Simulation summary

With HSEsol, we obtain for a B<sub>C</sub> center (next to 1 Si) in PbSi<sub>2</sub>C<sub>3</sub> [No. 186] (on 1 of 18 sublattice sites) (remark: doubtful: the moment doesn't fit the electron count, so bands are partly filled on this k-mesh) a calculated widest gap in the density of states around E<sub>F</sub> of 0.206 eV, a calculated HOMO-LUMO energy gap ΔE<sub>HL</sub> of 0.000 eV, a total spin magnetic moment of the cell of 0.555 μB and a highest spin moment of any atom of 0.096 μB.
Calculations on a Bi<sub>Hf</sub> center (site 1 of 2) in Hf<sub>3</sub>ZrO<sub>8</sub> [No. 25] (on 1 of 6 sublattice sites) with GGA-PBE (remark: doubtful: it includes the strain energy of another functional's geometry) yield a ΔE<sub>sub</sub> of 8.3 eV.